When bixbyite-type Cr2O3 is calculated with r2SCAN+U, averaged at 300 K, the mean hole effective mass mh* is 6.20 m_0.

We ran a calculation of effective masses (r2SCAN on HSE06's structure, without spin-orbit coupling) on the potassium strontium oxide K2SrO2 in Ibam and found that its mean hole effective mass mh* is 3.83 m_0, its electron density-of-states effective mass is 0.47 m_0, its m*e along the lightest axis is 0.39 m_0, its largest principal value of the conduction-band effective mass tensor is 0.54 m_0, its energy separation to the next conduction band at the CBM is 3.08 eV and its density of states effective mass of holes mdh is 4.34 m_0.

When ordered Cd0.5Zn0.5GeO3 in R3 is calculated with r2SCAN, averaged at 300 K, the mean hole effective mass mh* is 4.06 m_0.

When ThYS4Br in Pmm2 is calculated with r2SCAN, averaged at 300 K, the mean hole effective mass mh* is 1.90 m_0.

We ran r2SCAN+rVV10, averaged at 300 K on braggite Pt3PdS4 and found that its mean hole effective mass mh* is 0.90 m_0.

When In3PTe2 in R3m is calculated with r2SCAN, averaged at 300 K, the mean hole effective mass mh* is 0.41 m_0.

When GaSr2SbO6 in R3 is calculated with a calculation of effective masses (r2SCAN on HSE06's structure, without spin-orbit coupling), the mean hole effective mass mh* is 4.25 m_0, the electron density-of-states effective mass is 0.40 m_0, the m*e along the lightest axis is 0.37 m_0, the largest principal value of the conduction-band effective mass tensor is 0.50 m_0, the energy separation to the next conduction band at the CBM is 3.21 eV and the density of states effective mass of holes mdh is 15.40 m_0.

When TlNa2BO3 in Pmmn is calculated with r2SCAN, averaged at 300 K, the mean hole effective mass mh* is 0.91 m_0.

When ordered Na0.5Li0.5AgO in Ibam is calculated with r2SCAN, averaged at 300 K, the mean hole effective mass mh* is 0.77 m_0.

When ZnBe2I4Br2 in P-4n2 is calculated with r2SCAN+rVV10, averaged at 300 K, the mean hole effective mass mh* is 2.37 m_0.

We ran r2SCAN, averaged at 300 K on HfCuNaSe2S in Cmcm and found that its mean hole effective mass mh* is 0.54 m_0.

We ran r2SCAN+rVV10, averaged at 300 K on Na4CuAuSb2 in C2/m and found that its mean hole effective mass mh* is 0.42 m_0.

We ran a calculation of effective masses (r2SCAN on HSE06's structure, without spin-orbit coupling) on ZnYAsO in P4/nmm and found that its mean hole effective mass mh* is 0.41 m_0, its electron density-of-states effective mass is 2.60 m_0, its m*e along the lightest axis is 0.80 m_0, its largest principal value of the conduction-band effective mass tensor is 0.93 m_0, its energy separation to the next conduction band at the CBM is 0.11 eV and its density of states effective mass of holes mdh is 2.89 m_0.

We ran r2SCAN+rVV10, averaged at 300 K on the thallium yttrium sulfide TlYS2 in R-3m and found that its mean hole effective mass mh* is 0.36 m_0.

When SnGeO3 in R-3 is calculated with r2SCAN, averaged at 300 K, the mean hole effective mass mh* is 0.57 m_0.

We ran r2SCAN, averaged at 300 K on double perovskite AlSr2SbO6 and found that its mean hole effective mass mh* is 1.71 m_0.

When GeBrCl4 in P-3 is calculated with r2SCAN, averaged at 300 K, the mean hole effective mass mh* is 6.54 m_0.

We ran a calculation of effective masses (r2SCAN on HSE06's structure, without spin-orbit coupling) on Zn6SiO8 in I-42m and found that its mean hole effective mass mh* is 3.15 m_0, its electron density-of-states effective mass is 0.30 m_0, its m*e along the lightest axis is 0.30 m_0, its largest principal value of the conduction-band effective mass tensor is 0.32 m_0, its energy separation to the next conduction band at the CBM is 3.02 eV and its density of states effective mass of holes mdh is 7.02 m_0.

We ran r2SCAN, averaged at 300 K on the yttrium indium sulfide YInS2 in R-3m and found that its mean hole effective mass mh* is 0.33 m_0.

When Mn2Ba2SbAsF2 in P4mm is calculated with r2SCAN, averaged at 300 K, the mean hole effective mass mh* is 0.56 m_0.

When Tl3SeO3F in R3m is calculated with r2SCAN+rVV10, averaged at 300 K, the mean hole effective mass mh* is 1.02 m_0.

When CuPt2S4 in P2/m is calculated with r2SCAN, averaged at 300 K, the mean hole effective mass mh* is 0.773 m_0.

Experiment gives SnBaO3 (cubic perovskite, Pm-3m) an electron mass of 0.19 m_e (film, 1.6e+19 carriers per cm³, at or below this carrier density). We ran a calculation of effective masses (r2SCAN on HSE06's structure, without spin-orbit coupling) on cubic SnBaO3 in Pm-3m and found that its mean hole effective mass mh* is 1.93 m_0, its electron density-of-states effective mass is 0.20 m_0, its m*e along the lightest axis is 0.20 m_0, its largest principal value of the conduction-band effective mass tensor is 0.20 m_0, its energy separation to the next conduction band at the CBM is 3.90 eV and its density of states effective mass of holes mdh is 6.41 m_0.

We ran r2SCAN, averaged at 300 K on the zinc hafnium nitride ZnHfN2 in P3m1 and found that its mean hole effective mass mh* is 0.58 m_0.